Calculated properties

Q: What does rMS-RPBEl give for the (11-20) surface of Y2PdAs2 (P63mc) (6.4 Å film)?
A: The electron affinity is 3.56 eV.

Q: What does HSE06 give for a (0 1 0)-oriented surface of copper germanate (CuGeO3) (P21/c, No. 14) (13.5 Å thick film)?
A: The electron affinity is 5.03 eV.

Task: estimate the PBEsol result for a sheet of ZrSe2I2.
Answer: electron affinity 4.46 eV

Q: What does HSE06 give for the (100) surface of Li4CuNBr2 (Immm) (3.6 Å film)?
A: The electron affinity is 2.32 eV.